First-principles data

CCSD(T) with measured sublimation enthalpies run on reaction Rh(EtCp)(chd)(g) + 69/2 H2O2(g) → Rh(s) + 13 CO2(g) + 43 H2O(g), chd: 1,3-cyclohexadiene finished: reaction enthalpy at 298 K = -114.45 eV
ωB97M-V with measured sublimation enthalpies run on reaction MoHCp(CO)3(g) + 1/4 CH3CH2OH(g) → Mo(s) + 13/8 CH2CHCCH(g) + 1/4 CH3CHO(g) + 3/2 CO2(g) (remark: this method missed its lab check) finished: reaction enthalpy at 298 K = 2.14 eV
CCSD(T) with measured sublimation enthalpies run on the reaction Ru(C6H6)(chd)(g) → Ru(s) + chd(g) + C6H6(g), chd: 1,3-cyclohexadiene finished: reaction enthalpy at 298 K = -0.60 eV
CCSD(T) with measured sublimation enthalpies and rev-vdW-DF2's formation energy of the solid run on reaction NiCp2(g) + 4 SiH2I2(g) → NiSi2(s) + 2 CpH(g) + 2 SiI4(g) + 3 H2(g) finished: reaction enthalpy at 298 K = -1.68 eV
ωB97M-V with measured sublimation enthalpies run on reaction Ir(EtCp)(cod)(g) + 81/2 O3(g) → Ir(s) + 15 CO2(g) + 81/2 O2(g) + 21/2 H2O(g), cod: 1,5-cyclooctadiene (remark: this method missed its lab check) finished: reaction enthalpy at 298 K = -163.79 eV
CCSD(T) with measured sublimation enthalpies and rev-vdW-DF2's formation energy of the solid run on reaction Mo(N(CH3)2)4(g) + 4 SiH3Cl(g) → MoSi2(s) + 4 CH3NCH2(g) + 2 SiCl2(g) + 8 H2(g) finished: reaction enthalpy at 298 K = 2.92 eV